Calculated properties

At the HSE06 on r²SCAN geometries level, an O atom (bonded to 1 In, 1 Ga and 1 Zn; to 2 In, 1 Ga and 1 Zn without the defect; 2.91 Å from the defect) at interstitial H (charge -1; as H on metal; nearest metals Ga at 1.6 Å, Ga at 2.5 Å, In at 2.7 Å, Ga at 3.2 Å and Ga at 3.8 Å) in amorphous InGaZnO4 of low density (5.24 g/cm³) (remark: such values missed their lab check; a learned potential made the glass; usually not the lowest form at this charge) shows an oxygen-17 quadrupolar coupling C_Q of -3.43 MHz.